[r2SCAN meta-GGA] Ca5CuAg4 in P4/mmm: mean Bader basin volume (Ca) = 15.1 Å³, mean Bader basin volume (Cu) = 31.0 Å³, mean Bader basin volume (Ag) = 34.5 Å³
[r2SCAN+rVV10] C12H12N2O7 in P21212: mean Bader basin volume (C) = 8.5 Å³, mean Bader basin volume (H) = 3.8 Å³, mean Bader basin volume (O) = 17.7 Å³, mean Bader basin volume (N) = 13.9 Å³
[r2SCAN meta-GGA] BaPtIn6 in P4/mmm: mean Bader basin volume (Ba) = 29.1 Å³, mean Bader basin volume (Pt) = 26.6 Å³, mean Bader basin volume (In) = 26.1 Å³
[r2SCAN meta-GGA] Zr10GeBi6 in P-31m: mean Bader basin volume (Zr) = 17.9 Å³, mean Bader basin volume (Ge) = 25.2 Å³, mean Bader basin volume (Bi) = 31.1 Å³
[r2SCAN+U] NpCa2K3O6 in C2/m: mean Bader basin volume (K) = 18.7 Å³, mean Bader basin volume (Ca) = 12.1 Å³, mean Bader basin volume (Np) = 15.4 Å³, mean Bader basin volume (O) = 16.2 Å³
[r2SCAN meta-GGA] AlNi3Nb2 in P63/mmc: mean Bader basin volume (Nb) = 14.9 Å³, mean Bader basin volume (Ni) = 14.5 Å³, mean Bader basin volume (Al) = 6.9 Å³
[r2SCAN meta-GGA] Er2ZrS5 in Pnma: mean Bader basin volume (Er) = 14.6 Å³, mean Bader basin volume (Zr) = 12.2 Å³, mean Bader basin volume (S) = 23.7 Å³
[r2SCAN+rVV10] Ba4PAt3 in Cmmm: mean Bader basin volume (Ba) = 31.7 Å³, mean Bader basin volume (P) = 45.1 Å³, mean Bader basin volume (At) = 57.2 Å³
[r2SCAN meta-GGA] Ga4Pt3MnCa2 in P-4m2: mean Bader basin volume (Ca) = 13.6 Å³, mean Bader basin volume (Mn) = 14.8 Å³, mean Bader basin volume (Pt) = 27.0 Å³, mean Bader basin volume (Ga) = 16.1 Å³
[r2SCAN meta-GGA] SnAg4Mg2 in Immm: mean Bader basin volume (Mg) = 7.2 Å³, mean Bader basin volume (Ag) = 22.4 Å³, mean Bader basin volume (Sn) = 34.6 Å³
[r2SCAN meta-GGA] MgCa3Ba4 in P4/mmm: mean Bader basin volume (Ba) = 43.3 Å³, mean Bader basin volume (Ca) = 62.5 Å³, mean Bader basin volume (Mg) = 51.5 Å³
[r2SCAN meta-GGA] Ga10NiLa2 in I4/mmm: mean Bader basin volume (La) = 22.9 Å³, mean Bader basin volume (Ni) = 14.8 Å³, mean Bader basin volume (Ga) = 18.5 Å³
[r2SCAN meta-GGA] ZnZrHf2N in Cmcm: mean Bader basin volume (Hf) = 16.2 Å³, mean Bader basin volume (Zr) = 16.0 Å³, mean Bader basin volume (Zn) = 22.2 Å³, mean Bader basin volume (N) = 12.1 Å³
[r2SCAN meta-GGA] PtPd2Zr in Cmcm: mean Bader basin volume (Zr) = 12.2 Å³, mean Bader basin volume (Pd) = 16.4 Å³, mean Bader basin volume (Pt) = 19.4 Å³
[r2SCAN+rVV10] AlTlI4 in P21/c: mean Bader basin volume (Tl) = 33.2 Å³, mean Bader basin volume (Al) = 6.7 Å³, mean Bader basin volume (I) = 51.2 Å³
[r2SCAN meta-GGA] Au2AgCa2 in P4/mbm: mean Bader basin volume (Ca) = 13.9 Å³, mean Bader basin volume (Ag) = 28.7 Å³, mean Bader basin volume (Au) = 30.8 Å³